Crystal	Symmetry	Functional	Result
orthorhombic lithium orthothiostannate	-	r²SCAN	splitting of the top two valence bands 0.00 eV
MnNiCuGa	F-43m	r²SCAN	gallium 4s occupation number per atom 1.3; barycentre of the filled part of the Ga 4s band referenced to the Fermi energy -7.58 eV; gallium 4p occupation number per atom 3.0; barycentre of the filled part of the Ga 4p band referenced to the Fermi energy -3.87 eV
yttrium zinc selenide Y2ZnSe	Cmcm	r²SCAN	reflectance dip wavelength 400 nm; minimum reflectance of the dip 23 %
Pr3Au6Sn5 intermetallic	Pmmn	r²SCAN	g(E_F) 0.35 per eV per atom